Calculated properties

crystal; space group; functional; E_f [eV/atom]; experiment
Ga2SeS; R3m; HSE06+D3; -0.71; -
MoZr9Sc2N12; C2/m; GGA-PBEsol; -1.84; -
Ta8KB2Te8; Cm; r²SCAN; -0.61; -
Ti8O15; C2/m; r²SCAN; -3.29; Ti8O15 (P-1): formation enthalpy = -7105 kJ/mol (298 K)
Be2RuH6; C2/m; r²SCAN; -0.11; -
BiInO3; R-3; r2SCAN+rVV10; -1.55; -
BaLiTeF; P4/nmm; HSE; -2.50; -
Bi4Sn3Th8Sr4Sb5; P63mc; r2SCAN+rVV10; -0.93; -